Calculated properties

Calculations on TiAg₃NaS₄ (space group P4̄3m) with DFT (LDA) yield a hole mass (harmonic mean over directions) of 0.617 m_e.

With r²SCAN+D3(BJ)-ATM, we obtain for ScLiK₂I₆ (space group I4/m) a hole mass (harmonic mean over directions) of 1.431 m_e.

With DFT-r2SCAN, we obtain for Tl3OCl (space group C2/m) a hole mass (harmonic mean over directions) of 0.299 m_e.

With r²SCAN+D3(BJ)-ATM, we obtain for Fr2AgBiBr5Cl (space group I4mm) (remark: doubtful) a hole mass (harmonic mean over directions) of 0.391 m_e.

With AM05, we obtain for BaCuSi2P3 (space group P21/m) (remark: doubtful: the gap is so narrow that the bands may be inverted) a hole mass (harmonic mean over directions) of 0.619 m_e.

Calculations on Na3BaCa2P2Sb (space group Amm2) with AM05 yield a hole mass (harmonic mean over directions) of 0.388 m_e and an energy of mixing from Na3Ba3P2Sb and Na3Ca3P2Sb in the P-62m structure of 10.28 meV/atom.

Calculations on RbGaGeCl6 (space group P312) with DFT (LDA) (remark: doubtful) yield a hole mass (harmonic mean over directions) of 5.011 m_e.

With DFT-r2SCAN, we obtain for Al₄GaP₂As₃ (space group I4̄m2) a hole mass (harmonic mean over directions) of 0.279 m_e.

With mBJ, we obtain for Cd₂Cu₂KCsS₄ (space group Cmm2) (remark: doubtful) a hole mass (harmonic mean over directions) of 2.381 m_e.

With MS2, we obtain for ZnSnPb₂Te₄ (space group Pm) a hole mass (harmonic mean over directions) of 0.365 m_e.

Calculations on KLiCdSe2 (space group I-4m2) with MVS yield a hole mass (harmonic mean over directions) of 0.782 m_e.

With DFT-r2SCAN, we obtain for InIrHfMg (space group F4̄3m) a hole mass (harmonic mean over directions) of 0.540 m_e.

Calculations on RbCsMgCl4 (space group I4mm) with OFR2 (remark: doubtful) yield a hole mass (harmonic mean over directions) of 2.724 m_e.

With DFT-PBEsol, we obtain for ZnHgCdS₃ (space group P3m1) a hole mass (harmonic mean over directions) of 0.176 m_e, a shear modulus (Hill average) of 19.83 GPa, a Young's modulus (Hill average) of 53.97 GPa, an elastic constant C11 of 92.22 GPa and an elastic constant C12 of 47.43 GPa.

With DFT-PBEsol, we obtain for K2MgBr2I2 (space group I4/mmm) (remark: doubtful) a hole mass (harmonic mean over directions) of 1.280 m_e.

Calculations on InSc₂YN₄ (space group Pmm2) with DFT-PBEsol yield a hole mass (harmonic mean over directions) of 0.413 m_e, a shear modulus (Hill average) of 124.3 GPa, a Young's modulus (Hill average) of 306.1 GPa, a Poisson's ratio (Hill average) of 0.231 and a longitudinal speed of sound in a polycrystal of 7.760 km/s.